{"compound": "low quartz (SiO2)", "system": "nearest-neighbor B_Si–P_Si pair, charge state -1, total spin 1/2, approximate point group C1", "method": "r2SCAN on HSE06 geometries", "remark": "this charge is never the stable one", "net spin on all the B atoms [electrons]": 0.00, "net spin on all the O atoms [electrons]": 0.48, "net spin on all the P atoms [electrons]": 0.51, "net spin on all the Si atoms [electrons]": 0.01}
{"compound": "zinc-blende BN", "system": "nearest-neighbor Va_B–Va_N pair, charge state -1, total spin 1/2, point group approx. Cs", "method": "DD-PBE0 on HSE06 geometries", "net spin on all the B atoms [electrons]": -0.01, "net spin on all the N atoms [electrons]": 1.01}
{"compound": "4H-SiC", "system": "nearest-neighbor B_C–O_C pair, 4H phase, S = 1/2 center at the C h site and C k site, net charge 0 e, local symmetry close to Cs", "method": "r2SCAN on HSE06 geometries", "net spin on all the B atoms [electrons]": 0.00, "net spin on all the C atoms [electrons]": 0.19, "net spin on all the O atoms [electrons]": 0.11, "net spin on all the Si atoms [electrons]": 0.70}